Relaxed structures from a DFT study of interstitial C at the 90° Shockley partial in Ge (Fd-3m)

They can include metastable forms and reference structures, such as a clean host or a free molecule. Learned potentials proposed many of the starting structures, and made any amorphous part.

The defect in the dipole's cell (CGe576, charge -1, net moment 1 μB), relaxed in r2SCAN:
577
Lattice="19.6782 -19.7375 0.0104 21.9969 19.7375 -0.0297 0 0 16.0607" pbc="T T T"
Ge 22.78 -16.014 0.008
Ge 22.698 -13.553 0.006
Ge 24.979 -12.678 0.008
Ge 18.012 -10.294 0.002
Ge 24.968 -10.229 0.008
Ge 20.337 -9.464 0.006
Ge 20.38 -7 0.011
Ge 27.323 -6.94 0.012
Ge 15.736 -6.172 -0.001
Ge 22.705 -6.167 0.013
Ge 29.643 -6.111 0.038
Ge 36.362 -3.833 -0.008
Ge 15.843 -3.7 0.003
Ge 22.817 -3.708 0.016
Ge 3.836 -2.877 0.013
Ge 18.218 -2.89 0.007
Ge 25.145 -2.872 0.02
Ge 18.53 -0.436 0.014
Ge 25.398 -0.417 0.023
Ge 1.133 0.412 0.027
Ge 20.865 0.409 -0.001
Ge 27.74 0.399 0
Ge 28.132 2.846 -0.005
Ge 7.67 2.918 -0.007
Ge 21.149 2.863 0.005
Ge 14.356 3.015 0.02
Ge 30.545 3.589 -0.008
Ge 23.491 3.7 0.001
Ge 16.66 3.755 0.007
Ge 30.621 6.084 -0.001
Ge 16.723 6.191 0.01
Ge 23.608 6.161 -0.004
Ge 19.029 6.994 0
Ge 25.947 6.979 -0.007
Ge 19.055 9.441 0.002
Ge 25.982 9.447 -0.011
Ge 12.163 9.46 -0.007
Ge 14.468 10.239 0.026
Ge 21.357 10.273 -0.01
Ge 28.317 10.261 -0.009
Ge 21.325 12.729 -0.012
Ge 28.294 12.739 -0.017
Ge 16.742 13.477 -0.008
Ge 23.627 13.561 -0.018
Ge 23.532 16.02 -0.018
Ge 18.923 16.812 -0.006
Ge 29.753 -3.631 0.096
Ge 3.498 -0.414 0.077
Ge 7.951 0.449 0.068
Ge 14.453 12.667 0.063
Ge 13.927 0.636 0.278
Ge 32.073 -2.742 0.377
C 32.64 -0.899 1.105
Ge 11.605 0.647 1.307
Ge 34.621 -0.799 1.756
Ge 11.038 3 1.843
Ge 12.204 -6.093 1.935
Ge 12.242 -3.585 1.871
Ge 31.786 2.584 1.928
Ge 34.166 3.517 1.947
Ge 8.713 7.069 1.94
Ge 17.011 -16.875 1.982
Ge 19.312 -16.031 2.005
Ge 19.22 -13.573 2.004
Ge 26.122 -13.525 1.999
Ge 14.498 -12.812 1.995
Ge 21.526 -12.741 2.009
Ge 14.503 -10.315 1.995
Ge 21.502 -10.283 2.009
Ge 28.379 -10.247 1.99
Ge 16.84 -9.475 2.012
Ge 30.691 -9.499 2.01
Ge 9.839 -9.449 2.006
Ge 23.807 -9.443 2.016
Ge 30.691 -7.081 2.024
Ge 16.882 -6.995 2.019
Ge 23.844 -6.993 2.018
Ge 9.849 -6.936 1.999
Ge 19.227 -6.178 2.021
Ge 26.155 -6.172 2.017
Ge 5.041 -3.687 2.026
Ge 19.338 -3.711 2.029
Ge 26.24 -3.725 2.025
Ge 35.266 -3.125 2.048
Ge 21.686 -2.88 2.024
Ge 7.363 -2.827 2.037
Ge 14.687 -2.825 1.989
Ge 28.9 -0.497 1.95
Ge 21.927 -0.422 2.032
Ge 17.498 0.412 2.046
Ge 24.268 0.422 2.013
Ge 39.356 0.402 1.961
Ge 4.259 2.886 2.009
Ge 17.717 2.869 2.019
Ge 24.626 2.871 2.014
Ge 20.038 3.695 2.015
Ge 27.009 3.676 2.016
Ge 6.504 3.769 1.978
Ge 13.268 3.895 2
Ge 34.158 6.036 1.963
Ge 27.11 6.147 2.002
Ge 20.146 6.152 2.009
Ge 13.297 6.301 2.015
Ge 29.477 6.927 2.015
Ge 15.61 7.023 2.018
Ge 22.464 6.99 2.003
Ge 15.619 9.448 2.031
Ge 29.503 9.428 1.999
Ge 22.503 9.451 2.002
Ge 17.913 10.261 2.013
Ge 24.823 10.281 1.995
Ge 17.883 12.701 2.013
Ge 24.801 12.747 1.994
Ge 20.167 13.539 2.002
Ge 27.121 13.582 1.991
Ge 20.074 15.986 1.996
Ge 22.344 16.843 1.988
Ge 22.012 19.303 1.989
Ge 32.99 -6.344 2.115
Ge 28.547 -2.929 2.071
Ge 15.182 -0.392 2.088
Ge 4.67 0.435 2.083
Ge 33.007 -3.943 2.234
Ge 7.085 -0.355 2.193
Ge 31.325 0.075 2.28
Ge 11.743 -0.36 3.61
Ge 35.744 0.299 3.767
Ge 11.139 -2.77 3.907
Ge 38.174 -0.457 3.907
Ge 27.758 0.366 3.932
Ge 35.475 2.785 3.928
Ge 9.883 3.856 3.864
Ge 9.87 6.28 3.926
Ge 20.497 -16.856 4.016
Ge 22.778 -16.015 4.023
Ge 15.717 -13.606 4
Ge 22.683 -13.564 4.018
Ge 18.039 -12.766 4.012
Ge 24.972 -12.731 4.017
Ge 11.006 -10.32 4.007
Ge 18.022 -10.296 4.014
Ge 24.94 -10.287 4.02
Ge 20.345 -9.468 4.019
Ge 27.234 -9.468 4.008
Ge 13.336 -9.445 3.994
Ge 20.388 -7.004 4.022
Ge 27.244 -7.041 4.025
Ge 13.357 -6.937 3.978
Ge 29.555 -6.315 4.032
Ge 22.71 -6.168 4.025
Ge 8.689 -6.059 4.018
Ge 15.72 -6.141 4.025
Ge 29.588 -3.912 4.05
Ge 15.797 -3.659 4.038
Ge 22.819 -3.709 4.026
Ge 8.678 -3.536 4.017
Ge 3.808 -2.882 4.022
Ge 18.192 -2.873 4.039
Ge 25.143 -2.879 4.026
Ge 3.473 -0.421 4.029
Ge 25.413 -0.425 3.985
Ge 1.142 0.42 4.001
Ge 28.183 2.803 4.01
Ge 14.288 2.904 3.986
Ge 21.152 2.866 4.027
Ge 7.616 3.018 4.014
Ge 30.654 3.468 3.994
Ge 16.602 3.698 4.021
Ge 23.495 3.705 4.018
Ge 37.795 3.657 3.963
Ge 30.658 6.009 4.007
Ge 16.699 6.15 4.023
Ge 23.613 6.171 4.011
Ge 32.995 6.905 3.977
Ge 19.008 6.97 4.015
Ge 25.955 6.993 4.002
Ge 12.159 7.071 4.021
Ge 19.043 9.419 4.015
Ge 12.157 9.489 4.031
Ge 25.999 9.469 4
Ge 21.344 10.262 4.01
Ge 28.34 10.301 3.994
Ge 21.317 12.718 4.009
Ge 28.342 12.796 3.993
Ge 16.745 13.489 4.039
Ge 23.615 13.554 3.998
Ge 23.515 16.011 3.994
Ge 18.933 16.835 4.001
Ge 36.383 -3.813 4.079
Ge 18.489 -0.417 4.107
Ge 14.037 0.441 4.068
Ge 20.852 0.413 4.068
Ge 14.479 10.22 4.053
Ge 14.475 12.636 4.093
Ge 31.84 -3.076 4.226
Ge 8.051 0.63 4.297
Ge 31.297 -0.713 4.679
Ge 10.359 0.639 5.343
Ge 28.984 -0.64 5.773
Ge 34.959 -0.462 5.923
Ge 39.339 0.397 5.926
Ge 10.917 2.982 5.873
Ge 17.008 -16.876 6.013
Ge 19.31 -16.037 6.026
Ge 19.218 -13.576 6.026
Ge 26.118 -13.511 6.041
Ge 14.55 -12.756 6.008
Ge 21.524 -12.747 6.03
Ge 14.53 -10.276 6.001
Ge 21.496 -10.289 6.031
Ge 28.387 -10.259 6.012
Ge 9.841 -9.452 6.014
Ge 16.864 -9.456 6.02
Ge 23.8 -9.458 6.028
Ge 16.902 -6.986 6.021
Ge 23.831 -7.008 6.035
Ge 9.849 -6.944 6.021
Ge 19.246 -6.173 6.029
Ge 26.137 -6.198 6.033
Ge 12.199 -6.1 6.003
Ge 26.209 -3.76 6.038
Ge 5.021 -3.701 6.018
Ge 19.36 -3.711 6.032
Ge 12.229 -3.595 5.983
Ge 28.516 -3.015 6.029
Ge 21.71 -2.876 6.036
Ge 35.192 -2.938 6.034
Ge 7.325 -2.821 6.013
Ge 22.021 -0.426 6.04
Ge 24.372 0.415 6.021
Ge 31.989 2.773 6.047
Ge 4.26 2.899 6.023
Ge 17.694 2.867 6.037
Ge 24.646 2.871 6.015
Ge 34.312 3.64 5.977
Ge 13.227 3.742 6.004
Ge 20.023 3.691 6.026
Ge 27.022 3.675 5.998
Ge 6.511 3.792 6.042
Ge 27.115 6.147 6.001
Ge 34.229 6.121 5.98
Ge 13.263 6.189 6.016
Ge 20.137 6.151 6.024
Ge 29.479 6.93 5.985
Ge 8.729 7.046 5.963
Ge 15.577 6.968 6.034
Ge 22.457 6.986 6.015
Ge 22.498 9.446 6.015
Ge 29.504 9.431 5.989
Ge 17.907 10.224 6.028
Ge 24.817 10.276 6.005
Ge 17.891 12.663 6.028
Ge 24.793 12.741 6.003
Ge 20.163 13.547 6.015
Ge 27.109 13.574 5.994
Ge 20.082 16.006 6.013
Ge 22.357 16.85 6.005
Ge 22.034 19.315 5.973
Ge 30.689 -9.465 6.05
Ge 30.693 -7.046 6.064
Ge 33.004 -6.305 6.104
Ge 14.642 -2.822 6.072
Ge 6.804 -0.383 6.124
Ge 4.499 0.432 6.062
Ge 17.314 0.422 6.113
Ge 15.606 9.402 6.053
Ge 32.987 -3.893 6.182
Ge 14.891 -0.353 6.212
Ge 32.683 0.37 6.32
Ge 10.228 -0.39 7.622
Ge 10.859 -2.804 7.914
Ge 28.013 0.343 7.899
Ge 36.053 0.369 7.929
Ge 9.884 3.843 7.916
Ge 20.492 -16.858 8.04
Ge 22.775 -16.02 8.042
Ge 15.731 -13.575 8.027
Ge 22.69 -13.561 8.039
Ge 18.05 -12.745 8.036
Ge 24.971 -12.692 8.041
Ge 11.012 -10.303 8.024
Ge 18.026 -10.276 8.036
Ge 24.953 -10.248 8.041
Ge 13.351 -9.463 8.012
Ge 20.35 -9.453 8.04
Ge 27.255 -9.427 8.02
Ge 13.387 -6.973 7.994
Ge 20.391 -6.99 8.044
Ge 27.285 -6.986 8.041
Ge 15.744 -6.166 8.032
Ge 22.718 -6.161 8.046
Ge 8.619 -6.145 8.026
Ge 36.351 -3.811 8.01
Ge 8.535 -3.667 8.022
Ge 15.849 -3.695 8.037
Ge 22.833 -3.699 8.049
Ge 3.837 -2.874 8.045
Ge 18.226 -2.886 8.041
Ge 25.169 -2.869 8.047
Ge 18.541 -0.433 8.044
Ge 25.567 -0.427 7.983
Ge 38.355 -0.442 7.984
Ge 20.883 0.408 8.026
Ge 28.216 2.818 7.971
Ge 35.516 2.808 7.999
Ge 7.666 2.918 8.026
Ge 21.15 2.863 8.027
Ge 30.626 3.592 7.981
Ge 23.491 3.699 8.014
Ge 37.818 3.694 8.008
Ge 16.654 3.76 8.044
Ge 30.65 6.093 7.989
Ge 23.607 6.16 8.017
Ge 9.862 6.266 7.974
Ge 33.002 6.928 7.986
Ge 12.16 7.042 8.021
Ge 19.026 6.994 8.035
Ge 25.945 6.981 8.002
Ge 19.055 9.438 8.038
Ge 25.982 9.449 8.008
Ge 12.16 9.466 8.037
Ge 21.354 10.278 8.024
Ge 28.313 10.273 7.991
Ge 21.324 12.735 8.024
Ge 28.292 12.748 7.998
Ge 16.74 13.491 8.018
Ge 23.626 13.567 8.015
Ge 23.534 16.026 8.016
Ge 18.916 16.828 8.013
Ge 29.594 -6.188 8.068
Ge 29.644 -3.743 8.074
Ge 3.492 -0.412 8.107
Ge 1.123 0.413 8.056
Ge 7.946 0.449 8.101
Ge 14.352 3.017 8.054
Ge 16.718 6.196 8.05
Ge 14.474 10.223 8.06
Ge 14.464 12.644 8.092
Ge 31.962 -3.015 8.205
Ge 13.921 0.638 8.312
Ge 32.535 -0.651 8.542
Ge 11.602 0.648 9.34
Ge 34.786 -0.647 9.746
Ge 12.243 -3.582 9.902
Ge 11.037 3.002 9.876
Ge 17.023 -16.867 10.047
Ge 19.227 -13.565 10.045
Ge 26.123 -13.522 10.034
Ge 14.503 -12.805 10.035
Ge 21.532 -12.733 10.046
Ge 14.506 -10.307 10.031
Ge 21.51 -10.274 10.045
Ge 28.382 -10.237 10.027
Ge 16.845 -9.47 10.046
Ge 9.842 -9.44 10.033
Ge 9.851 -6.93 10.029
Ge 12.206 -6.089 9.966
Ge 35.25 -3.033 10.03
Ge 14.688 -2.823 10.019
Ge 21.993 -0.421 10.034
Ge 24.369 0.409 9.986
Ge 39.368 0.41 10.022
Ge 4.258 2.888 10.043
Ge 17.72 2.87 10.049
Ge 24.64 2.867 10.008
Ge 34.167 3.532 9.993
Ge 20.042 3.694 10.041
Ge 27.015 3.669 9.976
Ge 6.504 3.772 10.012
Ge 13.267 3.897 10.034
Ge 27.113 6.148 9.996
Ge 34.158 6.05 9.995
Ge 20.149 6.15 10.038
Ge 22.468 6.988 10.028
Ge 29.462 6.981 9.982
Ge 8.714 7.076 9.976
Ge 22.505 9.45 10.029
Ge 29.495 9.464 9.994
Ge 17.912 10.266 10.042
Ge 24.825 10.279 10.02
Ge 17.879 12.706 10.04
Ge 24.802 12.746 10.023
Ge 20.162 13.551 10.032
Ge 27.123 13.578 10.017
Ge 20.065 16.001 10.025
Ge 22.34 16.846 10.02
Ge 22.017 19.308 10.03
Ge 19.322 -16.023 10.051
Ge 30.69 -9.471 10.055
Ge 23.815 -9.431 10.051
Ge 16.888 -6.989 10.053
Ge 23.859 -6.978 10.054
Ge 30.695 -7.046 10.075
Ge 33.004 -6.319 10.126
Ge 19.237 -6.173 10.054
Ge 26.173 -6.15 10.052
Ge 5.04 -3.688 10.057
Ge 19.354 -3.706 10.062
Ge 26.282 -3.694 10.06
Ge 21.709 -2.875 10.058
Ge 28.601 -2.88 10.092
Ge 7.362 -2.826 10.069
Ge 15.184 -0.391 10.116
Ge 28.926 -0.431 10.051
Ge 4.659 0.435 10.119
Ge 17.501 0.413 10.072
Ge 31.709 2.799 10.05
Ge 13.296 6.304 10.051
Ge 15.607 7.035 10.06
Ge 15.613 9.464 10.081
Ge 33.011 -3.917 10.2
Ge 7.078 -0.355 10.226
Ge 31.265 0.369 10.287
Ge 11.745 -0.36 11.641
Ge 11.139 -2.77 11.938
Ge 35.741 0.308 11.886
Ge 9.884 3.86 11.897
Ge 15.706 -13.616 12.043
Ge 11.007 -10.31 12.039
Ge 18.021 -10.298 12.049
Ge 13.334 -9.441 12.028
Ge 27.254 -9.424 12.042
Ge 13.358 -6.934 12.01
Ge 8.689 -6.059 12.049
Ge 8.677 -3.537 12.048
Ge 25.415 -0.404 12.03
Ge 38.173 -0.441 11.978
Ge 27.741 0.436 11.997
Ge 35.428 2.777 11.994
Ge 14.292 2.903 12.015
Ge 21.164 2.864 12.046
Ge 28.119 2.882 12.017
Ge 7.619 3.019 12.046
Ge 37.764 3.648 12.018
Ge 23.509 3.696 12.028
Ge 30.495 3.728 11.986
Ge 23.621 6.163 12.031
Ge 30.601 6.179 12.006
Ge 9.873 6.286 11.959
Ge 32.982 6.918 12.008
Ge 19.013 6.971 12.044
Ge 25.963 6.983 12.017
Ge 19.045 9.421 12.043
Ge 26.003 9.462 12.022
Ge 21.347 10.262 12.038
Ge 28.342 10.297 12.019
Ge 21.315 12.719 12.036
Ge 28.342 12.793 12.021
Ge 23.615 13.552 12.029
Ge 23.509 16.01 12.027
Ge 18.917 16.847 12.03
Ge 20.504 -16.853 12.057
Ge 22.784 -16.007 12.059
Ge 22.693 -13.553 12.053
Ge 18.03 -12.768 12.05
Ge 24.982 -12.711 12.051
Ge 24.96 -10.261 12.053
Ge 20.347 -9.464 12.053
Ge 20.396 -7 12.056
Ge 27.285 -6.984 12.062
Ge 22.721 -6.158 12.06
Ge 29.591 -6.195 12.082
Ge 15.72 -6.14 12.056
Ge 29.663 -3.757 12.103
Ge 36.361 -3.795 12.062
Ge 15.8 -3.657 12.067
Ge 22.848 -3.7 12.064
Ge 3.805 -2.887 12.056
Ge 18.196 -2.872 12.066
Ge 25.182 -2.861 12.07
Ge 3.464 -0.424 12.069
Ge 18.507 -0.419 12.121
Ge 1.13 0.419 12.051
Ge 14.04 0.44 12.096
Ge 20.879 0.409 12.07
Ge 16.607 3.7 12.052
Ge 16.702 6.152 12.056
Ge 12.16 7.081 12.054
Ge 12.159 9.502 12.067
Ge 14.468 10.27 12.098
Ge 14.45 12.701 12.147
Ge 16.737 13.508 12.055
Ge 31.954 -2.98 12.21
Ge 32.319 -0.568 12.31
Ge 8.051 0.63 12.327
Ge 10.361 0.64 13.372
Ge 34.644 -0.563 13.915
Ge 10.92 2.982 13.902
Ge 14.485 -12.818 14.041
Ge 14.498 -10.319 14.033
Ge 28.396 -10.241 14.042
Ge 9.837 -9.452 14.05
Ge 12.197 -6.099 14.033
Ge 12.229 -3.595 14.012
Ge 7.324 -2.824 14.043
Ge 28.757 -0.432 14.03
Ge 39.311 0.384 14.005
Ge 31.602 2.815 13.959
Ge 34.098 3.485 13.999
Ge 13.231 3.74 14.032
Ge 26.988 3.696 14.045
Ge 34.145 6.017 14.012
Ge 13.267 6.186 14.042
Ge 27.102 6.164 14.04
Ge 22.468 6.978 14.042
Ge 29.458 6.965 14.048
Ge 8.733 7.06 13.993
Ge 22.504 9.44 14.042
Ge 29.494 9.451 14.039
Ge 24.824 10.266 14.034
Ge 17.883 12.671 14.047
Ge 24.795 12.732 14.032
Ge 20.159 13.544 14.043
Ge 27.113 13.562 14.029
Ge 20.068 16 14.038
Ge 22.344 16.847 14.038
Ge 22.013 19.311 14.029
Ge 16.995 -16.886 14.058
Ge 19.301 -16.04 14.059
Ge 19.218 -13.578 14.058
Ge 26.125 -13.503 14.071
Ge 21.525 -12.74 14.061
Ge 21.506 -10.279 14.063
Ge 16.839 -9.482 14.051
Ge 23.814 -9.436 14.06
Ge 30.692 -9.438 14.079
Ge 16.888 -7.004 14.051
Ge 23.856 -6.981 14.069
Ge 30.702 -7.01 14.097
Ge 9.848 -6.945 14.053
Ge 19.234 -6.184 14.058
Ge 26.169 -6.146 14.07
Ge 5.022 -3.71 14.051
Ge 19.353 -3.719 14.059
Ge 26.286 -3.696 14.089
Ge 35.232 -2.956 14.061
Ge 21.704 -2.88 14.063
Ge 28.611 -2.883 14.115
Ge 14.642 -2.822 14.099
Ge 21.996 -0.426 14.067
Ge 4.502 0.433 14.094
Ge 17.326 0.419 14.132
Ge 24.33 0.422 14.054
Ge 31.043 0.392 14.1
Ge 4.267 2.901 14.054
Ge 17.705 2.863 14.063
Ge 24.624 2.876 14.051
Ge 20.036 3.688 14.052
Ge 6.517 3.798 14.073
Ge 20.145 6.149 14.051
Ge 15.577 6.978 14.062
Ge 15.602 9.417 14.08
Ge 17.905 10.231 14.052
Ge 32.98 -6.197 14.177
Ge 6.806 -0.385 14.154
Ge 14.899 -0.353 14.236
Ge 32.979 -3.75 14.29
Ge 10.231 -0.392 15.65
Ge 32.85 0.46 15.712
Ge 10.859 -2.805 15.943
Ge 35.878 0.263 15.931
Ge 9.886 3.843 15.943
Ge 15.702 -13.616 16.048
Ge 13.338 -9.475 16.041
Ge 27.274 -9.394 16.048
Ge 13.381 -6.982 16.023
Ge 38.253 -0.477 16.037
Ge 35.407 2.712 16.002
Ge 37.738 3.645 16.018
Ge 9.864 6.265 15.999
Ge 32.978 6.903 16.022
Ge 12.163 7.038 16.043
Ge 20.498 -16.859 16.066
Ge 18.024 -12.766 16.06
Ge 11.002 -10.322 16.055
Ge 8.618 -6.147 16.059
Ge 8.535 -3.67 16.052
